First-principles data

intermetallic Cu4AgZn5 in P4/mmm / r²SCAN / mean Bader charge (Cu): -0.18 e / mean Bader charge (Ag): -0.25 e / mean Bader charge (Zn): 0.19 e
intermetallic SrMg7Ag5 in Imm2 / r²SCAN / nearest neighbours (Ag–Ag): 2.81 Å / nearest neighbours (Mg–Ag): 2.82 Å / nearest neighbours (Mg–Mg): 2.99 Å / nearest neighbours (Sr–Mg): 3.32 Å
TbPtAl in Pnma / r²SCAN / states at the Fermi level: 0.47 per eV per atom
Pb2FePuO8 (lead iron plutonium oxide) in Cmmm / r2SCAN+U / largest spin moment within a sphere: 4.02 μB
In3UCl7 (indium uranium chloride) in Cm / r2SCAN+U / site moments (U): 1.89 μB
intermetallic CoPt3 in Cmmm / r²SCAN / reflectance (450 nm): 65 % / reflectance (550 nm): 70 % / reflectance (633 nm): 71 % / reflectance (650 nm): 72 %
C14H9ClN2O2 in P21 / r2SCAN+rVV10 / mean Bader charge (C): 0.20 e / mean Bader charge (H): 0.14 e / mean Bader charge (O): -1.00 e / mean Bader charge (N): -0.93 e / mean Bader charge (Cl): -0.24 e
Li2AgBrCl2 in Cmc21 / r²SCAN / nearest neighbours (Li–Cl): 2.36 Å / nearest neighbours (Li–Br): 2.54 Å / nearest neighbours (Ag–Cl): 2.60 Å
Fr2TeBr4Cl2 in I4/mmm / r2SCAN+rVV10 / mean Bader basin volume (Fr): 41.5 Å³ / mean Bader basin volume (Te): 18.5 Å³ / mean Bader basin volume (Br): 37.4 Å³ / mean Bader basin volume (Cl): 32.9 Å³
Sr2TiPd4Sb3 (strontium titanium palladium antimonide) in P-4m2 / r²SCAN / site moments (Ti): 0.95 μB
intermetallic ZrTa in P4/nmm / r²SCAN / resistivity times mean free path along worst axis: 12.5 ×10⁻¹⁶ Ω m²
CsK2TaPo4 in I-42m / r2SCAN+rVV10 / nearest neighbours (Ta–Po): 2.71 Å / nearest neighbours (K–Po): 3.52 Å / nearest neighbours (Cs–Po): 3.79 Å
intermetallic Sc5Hf3 in Pmm2 / r²SCAN / electrons outside the atoms per formula unit: 0.50
intermetallic Sr5In5Sn in P-6m2 / r²SCAN / electrons per atom (filled shells, Sn 5p): 4.1 / band centre from the Fermi level (filled shells, Sn 5p): -1.18 eV
K5SbO4Br2 in Amm2 / r2SCAN+rVV10 / mean electron effective mass: 0.58 m_e
intermetallic BaSr3Ca12 in P4/mmm / r²SCAN / mean Bader basin volume (Ba): 42.7 Å³ / mean Bader basin volume (Sr): 32.2 Å³ / mean Bader basin volume (Ca): 50.9 Å³